DFT results

r²SCAN gives a small electron polaron in pyrite N2Pt (remark: no self-trapped carrier was found) a trapping energy of 0.00 eV.
r²SCAN gives a neutral Cr vacancy in Mg2CrRh5B2 (space group P4/mbm) (Cr-rich) a unrelaxed formation energy of 2.01 eV and a change of net moment of 3.1 μB.
r²SCAN+rVV10 predicts that monoclinic Br4O3U2 (space group C2/m, #12) has a sizes of spin moments (with spin-orbit coupling, U) of 0.84 μB.
r²SCAN+rVV10 gives a self-trapped hole (STH) in orthorhombic Ba4S3Se (space group Cmmm, #65) a trapping energy of 0.10 eV.
r²SCAN+rVV10 predicts that tetragonal CdHg3S4 (space group I-42m, #121) has a formation energy of -0.34 eV per atom.
r²SCAN+rVV10 predicts that a self-trapped electron in Ga7Se10 (space group R32) (remark: no self-trapped carrier was found) has a trapping energy of 0.00 eV.
r²SCAN+rVV10 with HSE06 band edges gives a F-on-Te substitution (FTe) in antifluorite K2Te a unpaired electrons (charge +1) of 0.00 and a unpaired electrons (charge 0) of 1.
r²SCAN predicts that cubic Cr2GeS4(1 1 0) surface (space group Fd-3m, #227) (half a layer of Cr termination above S) has a surface energy of 0.60 J/m².